First-principles data

crystal & space group & theory & worst-axis resistivity scaling figure of merit ρ_0 × λ [×10⁻¹⁶ Ω m²] \\
\hline
La2Pt2Bi & P4/mbm & r²SCAN+rVV10 & 20.7 \\
Er2Au2Sn & P4_2/mnm, #136 & DFT (r2SCAN) & 40.6 \\